Calculated properties

According to r2SCAN, Cl on P's site in zinc-blende GaP (space group F-43m) (neutral, Cl relaxed off the site) (remark: rough, as an atom is too loosely held to be harmonic) has an on-site force constant of Cl along the softest direction of 1.2 eV/Å², an on-site force constant of Cl along the intermediate principal axis of 4.6 eV/Å² and an on-site IFC of Cl (stiffest axis) of 7.9 eV/Å².